Calculated properties

When Ti5NbRu6 [Immm] is calculated with DFT (r2SCAN), the bare Drude plasma energy is 4.40 eV, the lowest bare plasma energy over all polarisations is 4.18 eV, the position of the lowest plasmon resonance is 10.81 eV, the percentage of solar radiation absorbed by an opaque slab is 43 %, the visible transmittance T_vis at a film thickness of 10 nm is 10 % and the hyperbolic window width is 0.00 eV. We ran DFT (r2SCAN) on Ca3Ga2Si3 [Cmcm] and found that its bare Drude plasma energy is 2.87 eV, its lowest bare plasma energy over all polarisations is 2.15 eV, its position of the lowest plasmon resonance is 13.76 eV, its percentage of solar radiation absorbed by an opaque slab is 53 %, its visible transmittance T_vis at a film thickness of 10 nm is 29 % and its hyperbolic window width is 0.00 eV.